According to HSE06 on r²SCAN geometries, an In atom (bonded to 6 O at 2.03 to 2.39 Å) in amorphous InGaZnO₄ generated with a cooling rate of 270 K/ps (melt-quench model no. 1, without defects) (remark: such values missed their lab check, which had only other elements; a learned potential made the glass) has a quadrupole coupling C_Q of ¹¹⁵In of -284 MHz.